Computed values

- La₂NbRh₄As₃ (P4̄m2): DFT (r2SCAN) principal EFG component V_zz at the La site -2.56 ×10²¹ V/m², (V_xx − V_yy)/V_zz at the La site 1, modulus of the lanthanum nuclear quadrupole coupling e²Qq/h 12.8 MHz, highest zero-field quadrupole resonance frequency of the La nuclei 2.44 MHz, principal EFG component V_zz at the Nb site 1.75 ×10²¹ V/m², (V_xx − V_yy)/V_zz at the Nb site 0.00
- Sc₄Cu₂AgAl (R3̄m): DFT (r2SCAN) principal EFG component V_zz at the Cu site 0.43 ×10²¹ V/m², (V_xx − V_yy)/V_zz at the Cu site 0.00, modulus of the copper nuclear quadrupole coupling e²Qq/h 2.28 MHz, highest zero-field quadrupole resonance frequency of the Cu nuclei 1.14 MHz, principal EFG component V_zz at the Ag site -0.42 ×10²¹ V/m², (V_xx − V_yy)/V_zz at the Ag site 0.00